Computed values

crystal  system  theory  remark  ⁶⁹Ga Fermi-contact hyperfine constant [MHz]  smallest-magnitude ⁶⁹Ga A-tensor principal value [MHz]  ⁶⁹Ga hyperfine tensor eigenvalue of second-largest magnitude [MHz]  gallium-69 principal hyperfine parameter A of largest magnitude [MHz]
amorphous Ga2O3 (a-Ga2O3)  Ga atom (neighbours O at 1.84, 1.85, 1.85 and 1.91 Å; nearest metal Ga at 2.91 Å; 6.9 Å from the defect) at an O vacancy holding one H (charge 0; as H on metal; the missing O was bonded to 3 Ga; nearest metals Ga at 1.8 Å, Ga at 1.8 Å, Ga at 1.9 Å, Ga at 3.1 Å and Ga at 3.7 Å)  HSE06 on r2SCAN geometries  not checked against measurements; a learned potential made the glass; this method's Ga and In couplings were 30 to 70% too small in two measured radicals; the isotropic part lacks core polarization; this form is never the stable one in HSE06  54.6  51.7  51.9  60.2
Ga-Zn-O in the amorphous phase (Ga:Zn at. ratio 5:1)  Ga atom (neighbours O at 1.83, 1.83 and 1.89 Å; nearest metal Ga at 3.03 Å; 1.91 Å from the defect) with the most spin in its sphere at an O vacancy (charge +1; the missing O was bonded to 3 Ga; nearest metals Ga at 1.8 Å, Ga at 1.9 Å, Ga at 2.5 Å, Zn at 3.1 Å and Ga at 3.4 Å)  HSE06 on r2SCAN geometries  not checked against measurements; a learned potential made the glass; this method's Ga and In couplings were 30 to 70% too small in two measured radicals; the isotropic part lacks core polarization; this form is never the stable one in HSE06  1963  1892  1894  2103
amorphous InGaZnO4 (cooled at 3 K/ps)  Ga atom (neighbours O at 1.83, 1.87, 1.88 and 1.91 Å; nearest metal Zn at 2.98 Å; 4.57 Å from the defect) at an O vacancy (charge +1; the missing O was bonded to 2 Ga and 2 Zn; nearest metals Ga at 1.8 Å, Zn at 2.0 Å, Zn at 2.3 Å, Ga at 2.4 Å and Ga at 3.6 Å)  LAK on r2SCAN geometries  not checked against measurements; a learned potential made the glass; the isotropic part lacks core polarization; this form is never the stable one in HSE06  57.2  54.7  54.9  61.9
amorphous Ga-Zn oxide (Ga:Zn = 1:1)  Ga atom (neighbours O at 1.86, 1.86 and 1.94 Å; nearest metal Ga at 3.07 Å; 1.73 Å from the defect) with the most spin in its sphere at an O vacancy (charge +1; the missing O was bonded to 2 Ga and 1 Zn; nearest metals Ga at 1.7 Å, Ga at 2.9 Å, Zn at 3.0 Å, Ga at 3.0 Å and Ga at 3.7 Å)  LAK on r2SCAN geometries  not checked against measurements; a learned potential made the glass; the isotropic part lacks core polarization; this form is never the stable one in HSE06  3565  3480  3480  3733
In-Ga-O in the amorphous phase (In:Ga at. ratio 1:5)  Ga atom (neighbours O at 1.86, 1.92 and 1.94 Å; nearest metal Ga at 3.09 Å; 1.55 Å from the defect) with the most spin in its sphere at an O vacancy (charge +1; the missing O was bonded to 1 In and 2 Ga; nearest metals Ga at 1.5 Å, Ga at 2.5 Å, In at 2.6 Å, In at 3.4 Å and Ga at 3.6 Å)  LAK on r2SCAN geometries  not checked against measurements; a learned potential made the glass; the isotropic part lacks core polarization; this form is never the stable one in HSE06  3385  3310  3311  3535